Simulation summary

Y2SnSe [R-3m] / r2SCAN+rVV10 / interband ε2 (3 eV): 8.7 / interband ε2 (5 eV): 7.5
intermetallic Ti₂Ni₂In [P4/mbm] / DFT-r2SCAN / interband ε2 (0.5 eV): 32 / interband ε2 (0.75 eV): 38 / interband ε2 (1 eV): 37 / interband ε2 (1.25 eV): 35 / interband ε2 (1.5 eV): 26 / interband ε2 (2 eV): 27